Calculated properties

According to hybrid DFT (HSE06), an As DB with one Al, one Ga and one In back bond near the Al2O3/As-terminated In0.5Ga0.5As(001) interface (0.8 Å inside In0.5Ga0.5As from interface 2, where its bottom As-terminated (001) surface meets Al2O3) (remark: one site in one model; the defect moves or rebonds away from this site; this method failed its lab check on Si and SiC) has an ε(+1/-1) − E_VBM, In0.5Ga0.5As of 0.44 eV, a (+1/-1) charge transition level below the CBM of In0.5Ga0.5As of 0.08 eV, a (+1/-1) charge transition level above the VBM of amorphous Al2O3 of 4.02 eV and an EC − Et (+1/-1, a-Al2O3) of 1.42 eV.